| Crystal | Symmetry | Functional | Real part ε1 of the complex permittivity for 633 nm light | Absorptive part ε2 of the complex permittivity for 633 nm light |
|---|---|---|---|---|
| trigonal YMg2Ag2 | #164 | DFT (r2SCAN) | -4.9 | 15 |
| Hf2Pt9Sn | P4/mmm | DFT (r2SCAN) | 17 | 30 |